At the LAK on r2SCAN geometries level, an O atom (neighbours Ga at 1.84 Å (which has 4 O), Ga at 1.88 Å (3 O), In at 2.07 Å (5 O); 2.97 Å from the defect) at an O vacancy (charge 0; the missing O was bonded to 1 In, 1 Ga and 1 Zn; nearest metals Ga at 1.5 Å, Zn at 1.7 Å, In at 2.3 Å, Zn at 3.0 Å and Zn at 3.2 Å) in InGaZnO4 in a low-density amorphous state at 5.24 g/cm³ (remark: such values missed their lab check; a learned potential made the glass; the structure isn't a minimum in HSE06) shows a quadrupole coupling C_Q of ¹⁷O of 4.96 MHz and a field-gradient asymmetry η of 0.36. According to HSE06-D3(BJ)//r2SCAN+rVV10, the reaction O-H* + Mo(NtBu)2(NMe2)2 → O-Mo(NtBu)2(NMe2)* + HNMe2 (Mo(NtBu)2(NMe2)2 = bis(tert-butylimido)bis(dimethylamido)molybdenum) at a full inhibitor layer of acetic acid (bound by AcOH + OH* → C2H3O2* + H2O; 3.4 per nm²), less one molecule per cell, on amorphous SiO2 surface with an OH density of 4.1 nm⁻² (cell footprint 1.45 nm²) (remark: not checked against measurements; an unconfirmed saddle; one patch of a glass that a learned potential made; the slab has a lower form) has a transition-state energy (relative to the separated reactants) of -0.85 eV and an activation barrier (from the adsorbed state) of 0.17 eV.